{"formula": "C3H3BrN2O3", "sg": "P21/m", "case": "-0.5% biaxial strain in the (100) plane", "xc": "HSE06+D3", "unit-cell edge length a [Å]": 6.860, "lattice constant b [Å]": 6.356, "c [Å]": 7.000, "D_calc [g cm⁻³]": 2.214, "mean NN distance [Å]": 1.270, "shortest O–X distance (X in the first shell) [Å]": 1.221}
{"formula": "WCoPt₂", "sg": "I4/mmm", "case": "(001)-layered antiferromagnetic order", "xc": "SOGGA11", "DOS near EF (about ±0.4 eV) [states/eV per atom]": 1.138, "maximum atom-resolved spin moment [μB]": 0.000}
{"formula": "Ti2Pd3NiGe3", "sg": "Amm2", "case": "-1.5% biaxial strain in the (001) plane", "xc": "r²SCAN", "unit-cell edge length a [Å]": 3.651, "lattice constant b [Å]": 11.12, "c [Å]": 6.611, "D_calc [g cm⁻³]": 8.557, "mean NN distance [Å]": 2.528, "shortest Ni–X distance (X in the first shell) [Å]": 2.506}
{"formula": "VRu2MoN4", "sg": "P-3m1", "xc": "r²SCAN", "mean atomic volume [Å^3/atom]": 9.7}
{"formula": "CdMn₃Se₂Te₂", "sg": "R3m", "case": "cell parameters taken from CdZn₃Se₂Te₂", "xc": "TASK", "net spin moment [μB per atom]": 1.87}
{"formula": "Sr₂TaNO₃", "sg": "Immm", "case": "-1.5% isotropic strain within the (001) plane", "xc": "HSE", "mean atomic volume [Å^3/atom]": 14.4}
{"formula": "MnAl₁₂", "sg": "Im3̄", "case": "+1.5% isotropic strain within the (001) plane", "xc": "GGA-PBEsol", "theoretical energy gap [eV]": 0.00}
{"formula": "InFeIr2", "sg": "Fm-3m", "case": "on the lattice of MgFeIr2", "xc": "PBEsol+SOC", "net spin moment [μB per atom]": 1.03}